Simulation summary

Crystal; Space group; Method; Remark; Magnetic moment per atom [μB per atom]
ThCr2Si2-type Co₂P₂Sm; -; r²SCAN; "4f moments left out; the magnetic order is undecided"; 0.34
B₄UW; Cmmm; r²SCAN; -; 0.00
Ba3CaTb8Pd4O20; Pnc2; r²SCAN; 4f moments left out; 0.00
CdCsTe₃Y; Cmcm; r²SCAN+rVV10; -; 0.00
Y2TiSnO7; Imma; r²SCAN; -; 0.00
O₄TeTh; Pbcn; r²SCAN+D4; -; 0.00
Ba₂NaO₅V; P2₁/m; r²SCANh; -; 0.00
LaPoI; P21/c; r²SCAN; -; 0.00